Simulation summary

Within SevenNet-0 (machine-learned potential), Sn2Cd2As3P (Fmm2) is found to have a Voigt–Reuss–Hill shear modulus of 14.28 GPa, a VRH Young's modulus of 38.89 GPa, a highest Γ-point phonon frequency of the simulation cell of 284.1 cm-1, a ΔE_mix vs. P-4m2 CdSnAs2 and P-4m2 CdSnP2 of -2.728 meV/atom, a ν_VRH of 0.362 and a longitudinal acoustic velocity (polycrystalline average) of 3.549 km/s.